Simulation summary

According to LDA, Pb7S2SeTe4 (R3m) has a formation energy of -0.44 eV atom⁻¹.
At the HSE level, La2Pt2SbP (P3m1) (remark: doubtful: it includes the strain energy of another functional's geometry) shows a formation energy of -1.45 eV atom⁻¹.
According to LDA, aluminium monoxycarbide (No. 166) has a formation energy of -1.47 eV atom⁻¹.
At the GGA-PBEsol level, HfV2O4 (No. 141) shows a formation energy of -2.49 eV atom⁻¹.
At the HSE level, BaRaPd2O6 (No. 156) shows a formation energy of -1.43 eV atom⁻¹.
According to PET-OMat-S (machine-learned potential), Sn4GePb3 (Pmm2) has a formation energy of 0.15 eV atom⁻¹.
At the PET-OMat-S (machine-learned potential) level, InAlAsSb (R3m) shows a formation energy of -0.18 eV atom⁻¹.
According to GGA-PBEsol, InGa2AlAs4 (No. 111) has a formation energy of -0.30 eV atom⁻¹.
According to MACE-MPA-0 (machine-learned potential), MgRh2B2 (No. 139) has a formation energy of -0.43 eV atom⁻¹.
At the optB86b-vdW level, In5SnBi2SbTe (No. 1) (remark: doubtful: it includes the strain energy of another functional's geometry) shows a formation energy of -0.02 eV atom⁻¹.
At the r2SCAN+SOC level, Ca4SnTe5 (I4/mmm) (remark: doubtful: it includes the strain energy of another functional's geometry) shows a formation energy of -1.57 eV atom⁻¹.
At the r²SCAN level, Ba2Y2Ag2S2TeSe3 (No. 8) shows a formation energy of -1.81 eV atom⁻¹.
At the LDA level, Sb2O2Se (I4/mmm) shows a formation energy of -1.07 eV atom⁻¹.
According to GGA-PBEsol, AgNiSb2 (No. 164) has a formation energy of -0.14 eV atom⁻¹.
According to r²SCAN, ordered Ga0.4Al0.6P (No. 160) has a formation energy of -0.66 eV atom⁻¹.
At the r2SCAN+SOC level, Cs3RbAu2P2 (No. 6) shows a formation energy of -0.58 eV atom⁻¹.